Calculated properties

With rigid-ion Morse (force field), we obtain for tetragonal Zr2TiO6(001) (P4_2/mnm, no. 136) (film 14.1 angstroms in thickness) a surface formation energy of 3.16 J m⁻².
Calculations on a (100) thin film of Ta4Co5 (approximately 12 Å thick, {110} in cubic notation) with HSE yield a calculated band gap of 0.00 eV.
With rev-vdW-DF2, we obtain for triclinic Li2IrBr2Cl4 (P-1, no. 2) a mean atomic volume of 21.7 Å3/atom.
Calculations on trigonal RbMgRhCl6(11-20) (P312, no. 149) (film 12.5 angstroms in thickness) with DFT-LDA yield an ionization energy of 6.65 eV.
With HSE, we obtain for Zn(Si) in tetragonal Ir3Si (I4/mcm, no. 140) (1 of 8 replaced) an electronic DOS in a window of about ±0.4 eV centered on the Fermi energy of 0.421 states/eV per atom.
Calculations on orthorhombic Rb2VCl3F (Immm, no. 71) with GGA-PBEsol (remark: not the ground state) yield a Voigt–Reuss–Hill shear modulus of 13.32 GPa, a modulus of elasticity (Hill average) of 34.85 GPa, a largest local spin magnetic moment μ_spin of 2.316 Bohr magnetons, a ν_VRH of 0.308, a polycrystalline P-wave velocity of 3.756 km s⁻¹ and an aggregate shear-wave velocity V_S of 1.980 km s⁻¹.
Calculations on orthorhombic LuBiO3 (Pnma, no. 62) with HISS+SOC (remark: doubtful) yield an electron effective mass m* of 0.92 mₑ.
Calculations on tetragonal Ag2CuPS4(100) (I-4, no. 82) (film 8.3 angstroms in thickness) with GGA-PBEsol yield an ionization energy of 5.53 eV.